Simulation summary

compound & symmetry & case & theory & remark & result \\
\hline
Co$_3$PtNi$_2$ intermetallic & P3m1 & - & r²SCAN & - & density of states within about 0.2 eV of the Fermi energy 0.979 states/eV per atom; DOS spin polarization near E$_F$ -70.86 %; largest on-site spin moment 2.015 μB; orbital moment of the most magnetic element 0.084 μB \\
LaAuCuGa$_2$ intermetallic & P4/nmm & -0.5% (001) biaxial strain & OFR2 & - & density of states within about 0.2 eV of the Fermi energy 0.568 states/eV per atom \\
HfIr$_7$ intermetallic & Fm$\bar{3}$m & - & HSE & - & density of states within about 0.2 eV of the Fermi energy 0.426 states/eV per atom \\
HgSnSTe & P4/mmm & at a pressure of 2 GPa & r²SCAN & - & density of states within about 0.2 eV of the Fermi energy 0.232 states/eV per atom; avg. Fermi velocity v$_F$ 8.452 10⁵ m/s \\
cobalt nickel nitride Co$_4$Ni$_4$N & I4/mmm & +3.6% [001] uniaxial strain & PBEsol+SOC & - & density of states within about 0.2 eV of the Fermi energy 1.414 states/eV per atom; largest on-site spin moment 1.262 μB; maximum absolute site-resolved orbital moment m$_{orb}$ 0.063 μB \\
molybdenum chromium carbide Mo$_2$Cr$_3$C$_2$ & C2/m & -1.2% [100] uniaxial strain & MS-PBEl & doubtful: the average over energy may be far from the value at the Fermi level itself, and can even change the other way & density of states within about 0.2 eV of the Fermi energy 0.685 states/eV per atom \\
zinc scandium oxide ZnSc$_2$O & R$\bar{3}$m & same cell size and shape as MgSc$_2$O & r2SCAN+rVV10 & - & density of states within about 0.2 eV of the Fermi energy 0.670 states/eV per atom; avg. Fermi velocity v$_F$ 3.372 10⁵ m/s \\
strontium nickel palladium silicide SrNiPdSi & P$\bar{6}$m2 & - & HSE & - & density of states within about 0.2 eV of the Fermi energy 0.451 states/eV per atom \\
In$_3$Te$_2$S$_2$ & C2/m & - & N12 & - & density of states within about 0.2 eV of the Fermi energy 0.188 states/eV per atom \\
V2GaC & P63/mmc & -1.2% biaxial strain in the (10-10) plane & GGA-PBEsol & - & density of states within about 0.2 eV of the Fermi energy 0.551 states/eV per atom; strain energy E$_s$ 4.443 meV per atom; mean in-plane normal stress in the tension-positive convention -5.161 GPa \\
Ti$_3$SiB & Cmcm & - & GGA-PBEsol & - & density of states within about 0.2 eV of the Fermi energy 0.721 states/eV per atom; Hill shear modulus 48.72 GPa; modulus of elasticity (Hill average) 131.4 GPa; Poisson's ratio (Voigt–Reuss–Hill average) 0.348; speed of sound (longitudinal, polycrystalline) 6.907 km s⁻¹; v$_t$ (polycrystal) 3.335 km s⁻¹ \\
palladium telluride PdTe$_5$ & C2/m & -2% (001) biaxial strain & v2-sregTM & - & density of states within about 0.2 eV of the Fermi energy 0.188 states/eV per atom \\
NbSnO4 & Cmmm & - & PBEsol+SOC & - & density of states within about 0.2 eV of the Fermi energy 0.283 states/eV per atom \\
TiZnCd2 & P4/mmm, tetragonal & constrained to the TiZnIn2 lattice & optB86b-vdW & - & density of states within about 0.2 eV of the Fermi energy 0.985 states/eV per atom; avg. Fermi velocity v$_F$ 3.046 10⁵ m/s; largest on-site spin moment 0.000 μB \\
LaFeCuAl$_5$ intermetallic & Imm2 & [001]–[010] shear strain: +6.75% & mBEEF & - & density of states within about 0.2 eV of the Fermi energy 0.487 states/eV per atom \\
YSc$_2$Au$_3$ intermetallic & P4/mmm & - & rev-vdW-DF2 & - & density of states within about 0.2 eV of the Fermi energy 0.752 states/eV per atom \\
beta1-Cu$_3$Al & - & -0.5% [111] uniaxial strain & MS1 & - & density of states within about 0.2 eV of the Fermi energy 0.258 states/eV per atom; avg. Fermi velocity v$_F$ 12.05 10⁵ m/s; strain energy E$_s$ 0.597 meV per atom; uniaxial stress (+ tensile, − compressive) -1.456 GPa \\
Ti$_4$Cu$_3$ intermetallic & I4/mmm & same cell size and shape as Ti$_4$Ag$_3$ & GGA-PBEsol & - & density of states within about 0.2 eV of the Fermi energy 0.792 states/eV per atom \\
V3Te4 & C2/m & - & GGA-PBEsol & - & density of states within about 0.2 eV of the Fermi energy 0.748 states/eV per atom; DOS spin polarization near E$_F$ 10.93 %; largest on-site spin moment 1.687 μB \\
Mg$_4$RuAg$_3$ intermetallic & P4/mmm & - & BEEF-vdW & - & density of states within about 0.2 eV of the Fermi energy 0.589 states/eV per atom \\
PdCoNi$_4$ intermetallic & Pmmm & - & GGA-PBEsol & - & density of states within about 0.2 eV of the Fermi energy 1.321 states/eV per atom; DOS spin polarization near E$_F$ -75.20 %; largest on-site spin moment 1.779 μB \\
CdPI & Cmcm & - & r2SCAN+D3(BJ) & - & density of states within about 0.2 eV of the Fermi energy 0.158 states/eV per atom; Hill shear modulus 9.87 GPa; modulus of elasticity (Hill average) 25.93 GPa; Poisson's ratio (Voigt–Reuss–Hill average) 0.314 \\
Ti$_4$CoCu intermetallic & P4/mmm & +1% (110) biaxial strain & r2SCAN+SOC & - & density of states within about 0.2 eV of the Fermi energy 0.570 states/eV per atom; largest on-site spin moment 1.095 μB; maximum absolute site-resolved orbital moment m$_{orb}$ 0.034 μB \\
PdPb$_3$ intermetallic & Pmmn & - & WC & - & density of states within about 0.2 eV of the Fermi energy 0.446 states/eV per atom \\